Calculated properties

formula & symmetry & case & functional & remark & result \\
\hline
Ga3Se4 & P-1 & - & r2SCAN+rVV10 & - & density 5.01 g/cm³; energy above competing phases 31 meV/atom; cohesive energy 3.50 eV/atom \\
BiSbSe₄ & C2/m & - & r2SCAN+rVV10 & - & energy of formation -0.3 eV/atom \\
Al₂Br₆DyP & P2/c & - & r2SCAN+rVV10 & - & energy of formation -1.4 eV/atom \\
NaMnO₂ (sodium manganese oxide) & I4₁/amd & - & r2SCAN+U & - & energy above competing phases 34 meV/atom \\
Ti2VGa & Cmcm & (010) surface & DFT-PBEsol & - & work function 4.8 eV \\
Fe2VO5 & C2/c & - & hybrid DFT (HSE06) & - & net moment 0.0 μB/atom \\
Cs5Se2I & I4/mcm & - & DFT (r2SCAN) & - & volume 49 Å³/atom \\
F₂NbTe & R3̄ & - & r2SCAN+rVV10 & - & volume 22 Å³/atom \\
HgInBiTe (mercury indium bismuth telluride) & Cmmm & - & r2SCAN+rVV10 & - & net moment 0.0 μB/atom \\
FNbO & P1̄ & - & DFT (r2SCAN) & - & net moment 0.0 μB/atom \\
B₃PS₂ & R3m & - & derived from diffusion Monte Carlo on cohesion (with LDA's fixed nodes) and from the RPA on formation and cohesion (on r2SCAN's orbitals) & - & shortfall of the RPA's cohesive energy 0.29 eV per atom \\
AlCr₇O₁₂ (aluminum chromium oxide) & R3̄ & - & derived from the RPA on the spins' coupling (on r2SCAN+U's orbitals) & - & lead of the best antiparallel order over parallel spins by the RPA 54 meV per magnetic atom \\
Sn(PO4)Cl & C2/c & reaction: cathode_Li & the RPA on a reaction (on r2SCAN's orbitals, with some energies from r2SCAN) & from its rivals & mean voltage with Li down to 1.5 V by the RPA 2.79 V \\
Mn₂GaSb (manganese gallium antimonide) & P4/nmm & - & DFT (r2SCAN) & - & bulk modulus 19 GPa \\
YBiCoS₅ (yttrium bismuth cobalt sulfide) & P2₁ & - & r2SCAN+rVV10 & the magnetic order is undecided & largest atomic moment 0.99 μB; magnetisation 0.07 T; size of the spin polarisation at Fermi level 75 %; lead of parallel spins over the best other order 0.0 meV per magnetic atom \\
C₂CuF₁₂Fe₂GeO₄ & C2/c & - & r2SCAN+U+rVV10 & - & bulk modulus 58 GPa \\